crystal	symmetry	method	result	expt.
CaCu5-type LaNi5	-	r²SCAN	density ρ 8.56 g/cm³; energy above the convex hull of competing phases -33 meV per atom; E_coh 4.77 eV atom⁻¹; D(EF) 0.70 per eV per atom	density 8.3 g/cm³ (CaCu5 type, X-ray density from lattice constants)
FeGa	R-3m	r²SCAN	density ρ 7.85 g/cm³; energy above the convex hull of competing phases 12 meV per atom; E_coh 3.86 eV atom⁻¹; D(EF) 0.48 per eV per atom	-
TiCrAs	P-62m	r²SCAN	density ρ 6.48 g/cm³; energy above the convex hull of competing phases 82 meV per atom; E_coh 4.31 eV atom⁻¹; D(EF) 0.68 per eV per atom	-
Ti3GaC2 MAX phase	-	r²SCAN	density ρ 5.26 g/cm³; energy above the convex hull of competing phases -9 meV per atom; E_coh 6.28 eV atom⁻¹; D(EF) 0.28 per eV per atom	-
Sr2ZnTeO6	C2/m	r²SCAN	density ρ 6.13 g/cm³; energy above the convex hull of competing phases 6 meV per atom; E_coh 4.67 eV atom⁻¹	-
YFeCo3B	P6/mmm	r²SCAN	density ρ 7.31 g/cm³; energy above the convex hull of competing phases 74 meV per atom; E_coh 5.11 eV atom⁻¹; D(EF) 0.69 per eV per atom	-
Ag2Ga2Te3Se	C2	r2SCAN+rVV10	density ρ 5.92 g/cm³; energy above the convex hull of competing phases 9 meV per atom; E_coh 3.17 eV atom⁻¹	-
Sr2GaSbO6	I4/m	r²SCAN	density ρ 6.30 g/cm³; energy above the convex hull of competing phases -13 meV per atom; E_coh 5.07 eV atom⁻¹	density 6.22 g/cm³ (tetragonal)
LiCa6Ni2	Immm	r²SCAN	density ρ 2.25 g/cm³; energy above the convex hull of competing phases 34 meV per atom; E_coh 2.63 eV atom⁻¹; D(EF) 0.70 per eV per atom	-
CaNi5	P6/mmm	r²SCAN	density ρ 6.90 g/cm³; energy above the convex hull of competing phases 1 meV per atom; E_coh 4.30 eV atom⁻¹; D(EF) 0.87 per eV per atom	density 6.5 g/cm³
CuMnGaS3	Cm	r²SCAN	density ρ 4.03 g/cm³; energy above the convex hull of competing phases 23 meV per atom; E_coh 3.96 eV atom⁻¹	-
NaTeF5	Pbcm	r2SCAN+rVV10	density ρ 4.13 g/cm³; energy above the convex hull of competing phases 5 meV per atom; E_coh 3.70 eV atom⁻¹	-